Within PET-MAD-S 1.6 (machine-learned potential), lead replacing sodium in NaBGeO4 [I-4] (1 in 8) is found to have a substitutional energy of 2.99 eV.
Germanium replacing oxygen (next to 4 Ca) in cubic pyrochlore Ca2Ta2O7 (1 in 28) was studied in HSE06, where its substitutional energy equals 9.95 eV.
Within HSE06, boron replacing aluminum in ordered Sc0.2In0.4Al0.4N [Imm2] (1 in 10) (remark: doubtful: the cell isn't fully relaxed) is found to have a substitutional energy of 2.83 eV.
Within PBEsol, arsenic replacing phosphorus (site 2 of 2) in ZrP [R3m] (1 in 14) is found to have a substitutional energy of 0.80 eV.
Within GAM, a substitutional lead impurity (12-fold site) in β-W (1 in 32) (remark: doubtful: it includes the strain energy of another functional's geometry) is found to have a substitutional energy of 3.72 eV.
Within r2SCAN+D3(BJ), Bi substituting for Tc in SrTcO3 [C2/m] (1 in 6) is found to have a substitutional energy of 3.31 eV.
Within PBEsol, Mo substituting for Ni in NiTa2O6 [P42/mnm] (1 in 4) is found to have a substitutional energy of -0.90 eV.
Germanium replacing tin in Cu2HgSnSSe3 [Cm] (1 in 4) was studied in r2SCAN+D3(BJ)-ATM, where its substitutional energy equals 0.29 eV.
Sn substituting for B in CuBS2 [I-42d] (1 in 8) was studied in AM05 (remark: doubtful: it includes the strain energy of another functional's geometry), where its substitutional energy equals 2.61 eV.
Within LDA, I substituting for S (site 1 of 3) in In2Ga2S3Te [P3m1] (1 in 12) (remark: doubtful: it includes the strain energy of another functional's geometry) is found to have a substitutional energy of 0.92 eV.
Within SCAN+rVV10, Ge substituting for Ga (14-fold site) in Ti4NbGa3 [I4/mmm] (1 in 12) (remark: doubtful: it includes the strain energy of another functional's geometry) is found to have a substitutional energy of 0.10 eV.
Palladium replacing silver in Sc5Co2Ag [Fmmm] (1 in 4) was studied in vdW-DF3-opt1, where its substitutional energy equals -1.23 eV.
Within r2SCAN, Mg substituting for Ni in B20 NiSi [P213] (1 in 16) is found to have a substitutional energy of 2.67 eV.
Within mBEEF, lead replacing aluminum in B2 PdAl (1 in 16) is found to have a substitutional energy of 2.84 eV.
Bromine replacing oxygen in LiNbO3-type MgTiO3 (1 in 24) was studied in TPSS (remark: doubtful: it includes the strain energy of another functional's geometry), where its substitutional energy equals 6.02 eV.
Gallium replacing boron in Nb3B2 [P4/mbm] (1 in 12) was studied in HSE06, where its substitutional energy equals 1.95 eV.
Te substituting for Cl (site 2 of 2) in InClBr2 [P1] (1 in 8) was studied in HSE06+D3(BJ) (remark: doubtful: it includes the strain energy of another functional's geometry), where its substitutional energy equals 2.53 eV.
Cobalt replacing boron in SrB2PtO6 [R-3] (1 in 8) was studied in WC (remark: doubtful: it includes the strain energy of another functional's geometry), where its substitutional energy equals 5.03 eV.
Tin replacing titanium in Ruddlesden–Popper Sr3Ti2O7 [I4/mmm] (1 in 8) was studied in SG4 (remark: doubtful: it includes the strain energy of another functional's geometry), where its substitutional energy equals 4.74 eV.
Te substituting for Sn in Ca2SnO4 [Pbam] (1 in 8) was studied in r2SCAN, where its substitutional energy equals 3.35 eV.
Within PBEsol, iridium replacing cobalt (next to 4 Al and 4 Co) in Co3Al [Fm-3m] (1 in 24) is found to have a substitutional energy of -0.14 eV.
Within r2SCAN, C substituting for N (site 2 of 2) in Mg3HfTi2N6 [C2/m] (1 in 18) is found to have a substitutional energy of 3.97 eV.
Within HSE06, gallium replacing mercury in ordered Hg0.25Zn0.75Te [Pmn21] (1 in 4) (remark: doubtful) is found to have a substitutional energy of 0.80 eV.
Within LDA, germanium replacing phosphorus (next to 1 B) in GaBPSb [Cm] (1 in 6) (remark: doubtful: it includes the strain energy of another functional's geometry) is found to have a substitutional energy of 1.07 eV.